First-principles data

## RuZrPb<sub>2</sub>O<sub>6</sub> (P4/mmm)
revTPSS results
net magnetic moment: 0.21 μB per atom

## CoMn<sub>4</sub>Li<sub>7</sub>O<sub>12</sub> (C2)
LDA results
remark: not the ground state
net magnetic moment: 0.55 μB per atom